First-principles data

Compound; Symmetry; Case; Method; Result
ordered Ge₀.₆₂₅Si₀.₃₇₅; Amm2; Siᵢ× center, 48-atom supercell; GW (G0W0 from r²SCAN); "calculated maximum bandgap in the neighbourhood of the Fermi energy 0.542 eV; calculated highest occupied to lowest unoccupied eigenvalue gap 0.542 eV"
Zn₂Ag₂CaBa; P3̄m1; (112̄0) surface, d_slab = 4.7 Å; PBEsol; surface energy σ 0.79 J m-2